PBEsol gives SrOs2O6 in P-31m, #162 (remark: without LO-TO splitting) a highest zone-center phonon frequency of 655 cm⁻¹.